First-principles data

Compound  System  Functional  Remark  Result
Ge  phosphorus–vacancy pair (E center) (P_Ge–V_Ge), at the measured lattice, charge -3, atom: Ge with 1 P at 2.38 Å and 3 Ge at 2.45 to 2.48 Å, 2.4 Å from the defect  r2SCAN meta-GGA  -  QTAIM atomic charge of Ge in the ground state 0.15 e; Ge Bader charge variation ΔQ with respect to the perfect lattice 0.15 e
surface reaction MoHF4* + H* ⟶ MoF4* + H2* on the Mo(110) slab  -  harmonic transition-state theory on rev-vdW-DF2  this method missed its lab check on barriers; only an estimate, as no saddle converged  log10 of the forward rate constant in s⁻¹ at 200 °C, per site at unit coverages -6.7; log10 of the forward rate constant in s⁻¹ at 300 °C, per site at unit coverages -3.3; log10 of the forward rate constant in s⁻¹ at 400 °C, per site at unit coverages -1.0; log10 of the reverse reaction rate per site in s⁻¹ at unit coverages and 300 °C 0.3